gallium aluminum nitride (Ga₆AlN₇) (I4̄m2, tetragonal), C dopant on a N site (site 2 of 4), C doping level: 7.14% by DFT-PBEsol (remark: doubtful) -> cell spin magnetic moment 0.400 Bohr magnetons, highest spin magnetic moment among all atomic sites 0.157 Bohr magnetons
AlGaAsSb (P4̄m2, tetragonal) by DFT-PBEsol -> calculated largest Eg near the Fermi energy 0.448 eV, calculated gap between the highest occupied and lowest unoccupied levels 0.448 eV
Zn2SSe (Cm), neutral Se vacancy (site 1 of 3), 36-atom cell by DFT-HSE06 -> calculated largest Eg near the Fermi energy 2.197 eV, calculated gap between the highest occupied and lowest unoccupied levels 2.197 eV
Au₂Cu₃InSn₆ intermetallic (R3̄, rhombohedral), neutral Au-on-Cu antisite defect (next to 1 Au, 1 In and 6 Sn), cell size N_atoms = 24 by DFT-r2SCAN -> D(E) averaged from about 0.4 eV below to about 0.4 eV above EF 0.360 states/eV per atom
ZrHfCSb(112̄0) (P3̄m1, trigonal), film 5.1 angstroms in thickness by DFT-HSE06 -> calculated electronic band gap 0.0 eV
indium gallium aluminum antimonide (In₃Ga₃Al₂Sb₈) (Cm, monoclinic) by DFT-r2SCAN -> a 7.713 Å, b 4.454 Å, c-axis lattice parameter 29.28 Å
Ga₂NP (Cm, monoclinic), neutral Ga-on-P antisite defect (site 2 of 2), cell size N_atoms = 32 by DFT-r2SCAN -> average nearest-neighbor outward relaxation at the defect site 0.028 Å, maximum change in position of a host atom 0.409 Å
YCuSTe (P21/c), (010) surface, 11.0 Å film by DFT-HSE06 -> surface energy per unit area 0.8 J m⁻²
barium niobium rhodium arsenide (BaNbRhAs₂) (I4̄m2, tetragonal), (100) facet, film 6.1 angstroms in thickness by r2SCAN+SOC -> D(E) averaged from about 0.2 eV below to about 0.2 eV above EF 0.626 states/eV per atom
CoAu₅ intermetallic (P4/mmm, tetragonal) by DFT-PBEsol -> a 2.860 Å, c-axis lattice parameter 11.72 Å, volumetric mass density 18.08 g/cm3, mean nearest-neighbor separation 2.753 Å, smallest interatomic separation 2.647 Å
Y₂OS₂(001) (P2₁/c, monoclinic), film 6.7 angstroms in thickness by DFT-PBEsol -> surface energy per unit area 0.9 J m⁻²
Zr2PdAu3 (P4mm), neutral B interstitial, 24-atom cell, from the pure elements by DFT-PBEsol -> formation enthalpy 0.5 eV